Task: estimate the r2SCAN result for the Ca7YF16(210) surface (Fm-3m) (remark: may be polar).
Answer: E_surf 0.64 J m-2

In the lab, FeTiO3 (ilmenite, R-3) shows a density of 4.788 g/cm³.
Q: What does r²SCAN+U+rVV10 give for FeTiO3 (P-1)?
A: The D_calc is 4.78 g/cm³ and the energy above the lowest-energy combination of other phases is -20 meV atom⁻¹.

Q: What does r2SCAN give for CeHf2N4 (Pnma)?
A: The heat of formation is -1.78 eV atom⁻¹.

Q: What does HSE06 give for Y2CI2 (P-3m1)?
A: The computed band-gap energy is 1.15 eV.

Task: estimate the r2SCAN result for UCoAs2 (P4/nmm).
Answer: bulk modulus 104 GPa

Q: What does r2SCAN give for the Y2CS(20-21) surface (P63/mmc) (remark: may be polar)?
A: The E_surf is 1.31 J m-2.

Q: What does a learned potential, on slabs that it relaxed and DFT didn't give for NiTi2O5 (Cmcm)?
A: The average surface energy of the equilibrium crystal shape from slabs relaxed with a machine-learned potential rather than DFT is 1.002 J m-2, the area fraction of the dominant facet family in the Wulff shape (MLIP-relaxed slabs, no DFT relaxation) is 43 %, the Wulff shape flatness (MLIP-relaxed slabs, no DFT relaxation) is 1.06, the Wulff shape elongation (MLIP-relaxed slabs, no DFT relaxation) is 1.03 and the sphericity of the equilibrium crystal shape from slabs relaxed with a machine-learning potential rather than DFT is 0.88.

Task: estimate the r2SCAN result for Pd5HgAs (P4/mmm).
Answer: total magnetic moment per atom 0.00 Bohr magnetons per atom

Q: What does HSE06 give for NaBa3SbO6 (R-3c)?
A: The computed direct gap E_g^dir is 4.88 eV, the computed band gap including spin-orbit coupling is 4.74 eV, the D_calc is 5.97 g/cm³ and the energy above the lowest-energy combination of other phases is -103 meV atom⁻¹.

Q: What does r2SCAN give for NbCrSi (P-62m)?
A: The maximum local magnetic moment is 2.36 Bohr magnetons, the saturation magnetisation μ_0M_s is 0.58 T, the absolute value of the spin polarization at E_F is 28 % and the FM stabilisation energy against the most favourable competing order is 44 meV per magnetic atom.

Q: What does r2SCAN give for ZrMn2 (R-3m)?
A: The D_calc is 6.72 g/cm³, the energy above the lowest-energy combination of other phases is 34 meV atom⁻¹, the E_coh is 4.19 eV atom⁻¹ and the electronic DOS g(E_F) is 0.80 per eV per atom.

Q: What does band alignment in G0W0 (on r²SCAN's bands) give for the AlAs3O6(010) surface (Cc)?
A: The ionisation energy of the most stable surface (G₀W₀) is 8.41 eV and the E_vac − E_CBM (G_0W_0) is 2.23 eV.

Task: estimate the r²SCAN+rVV10 result for RaCu2BiSb (P4/nmm).
Answer: heat of formation -0.43 eV atom⁻¹

Q: What does r²SCAN+U give for KSrMnO4 (P212121)?
A: The heat of formation is -2.24 eV atom⁻¹.

Q: What does r2SCAN give for ZrCuCd (P4/nmm)?
A: The D_calc is 8.13 g/cm³, the energy above the lowest-energy combination of other phases is 86 meV atom⁻¹, the E_coh is 3.65 eV atom⁻¹ and the electronic DOS g(E_F) is 0.64 per eV per atom.

Task: estimate the r2SCAN result for the Y3MgO(221) surface (Pm-3m).
Answer: E_surf 1.16 J m-2